Calculated properties

We ran r2SCAN with semicore states on a Ga atom (bonded to 5 O at 1.88 to 2.05 Å) in amorphous InGaZnO4 (cooled at 3 K/ps) (defect-free, quenched sample 8) (remark: such values missed their lab check; a learned potential made the glass) and found that its ⁷¹Ga C_Q is 27.6 MHz.